mono-F-terminated Si(111), one F per top-layer Si, etch step (*Si)3Si• + CH3Cl(g) → (*Si)3SiCl + CH3(g) (the dangling bond taking Cl from CH3Cl), 1.15 nm² slab cell by r2SCAN+rVV10 -> length of the new Si-Cl bond in the product 2.06 Å